With transition-state theory on r2SCAN+rVV10, we obtain for the etch step (*O)Si(OH)3 + H2O(g) → *OH + Si(OH)4(g) (H2O breaking the last Si-O back bond, with a neighbouring group of the surface as the proton's relay; once the site has reacted with 1 H2O) on (0001) face of alpha-quartz SiO$_{2}$ bearing 9.7 geminal silanols per square nanometer (cell area 1.44 nm²) (remark: this method missed its lab check on barriers; a higher saddle may lie on the way) a log10 of the rate of crossing the barrier in s⁻¹ (from the gas at 1 Torr, per free site, 25 °C) of -16.4, a log10 of the rate of crossing the barrier in s⁻¹ (from the gas at 1 Torr, per free site, 250 °C) of -9.0, a log10 of the rate of crossing the barrier in s⁻¹ (from the gas at 1 Torr, per free site, 600 °C) of -5.0, a log10 of the rate constant of crossing the barrier in s⁻¹ (from the adsorbed state, 25 °C) of -16.1, a log10 of the rate constant of crossing the barrier in s⁻¹ (from the adsorbed state, 250 °C) of -4.1 and a log10 of the rate constant of crossing the barrier in s⁻¹ (from the adsorbed state, 600 °C) of 2.2. With transition-state theory on ωB97M-V//r2SCAN+rVV10 with a CCSD(T) cluster correction, we obtain for the etch step (*O)(*Si)(*SiH)SiF + HF(g) → (*O)(*SiH)SiF2 + *SiH (HF breaking the Si-Si back bond; O inserted in one of its back bonds) on Si(100)-(2×1), with one H on each dimer atom (1.18 nm² cell) (remark: r2SCAN+rVV10 missed its lab check on barriers) a log10 of the rate of crossing the barrier in s⁻¹ (from the gas at 1 Torr, per free site, 25 °C) of -22.3, a log10 of the rate of crossing the barrier in s⁻¹ (from the gas at 1 Torr, per free site, 250 °C) of -11.4, a log10 of the rate of crossing the barrier in s⁻¹ (from the gas at 1 Torr, per free site, 600 °C) of -5.5, a log10 of the rate constant of crossing the barrier in s⁻¹ (from the adsorbed state, 25 °C) of -18.5, a log10 of the rate constant of crossing the barrier in s⁻¹ (from the adsorbed state, 250 °C) of -5.2 and a log10 of the rate constant of crossing the barrier in s⁻¹ (from the adsorbed state, 600 °C) of 1.9.